According to PBEsol, a Zn-for-Ga substitution in Sr5Ga2Bi (Fmmm) (sublattice concentration 1/8) has a substitution energy of 0.62 eV. According to PBEsol, a Cd-for-Ga substitution in Hf6RuGa2 (P-62m) (sublattice concentration 1/6) (remark: doubtful) has a substitution energy of 1.48 eV. According to SOGGA11, a Hf-for-Sc substitution (site 2 of 2) in Sc6GeSe2S3 (C2/m) (sublattice concentration 1/18) (remark: doubtful: it includes the strain energy of another functional's geometry) has a substitution energy of 1.02 eV. According to LDA, a Ge-for-Ga substitution (4-fold site) in Ca2Ag4ZnGa3 (C222) (sublattice concentration 1/9) (remark: doubtful: it includes the strain energy of another functional's geometry) has a substitution energy of 0.20 eV. At the MACE-MPA-0+D3(BJ) (machine-learned potential) level, Te substituting for S (site 2 of 5) in Sn3Ge2S5Se5 (P1) (1 in 10) shows a substitution energy of 0.71 eV. At the GAM level, a Sb-for-Cd substitution in ordered Cd0.5Zn0.5O (Cmmm) (sublattice concentration 1/8) (remark: doubtful: it includes the strain energy of another functional's geometry) shows a substitution energy of 0.51 eV. At the HSE06 level, Pb substituting for Cu (site 2 of 2) in Cu2SnS3 (Cc) (1 in 12) shows a substitution energy of 1.75 eV. At the LDA level, a Br-for-S substitution in TiS (titanium monosulfide) (P6_3/mmc) (sublattice concentration 1/18) (remark: doubtful: it includes the strain energy of another functional's geometry) shows a substitution energy of 2.20 eV.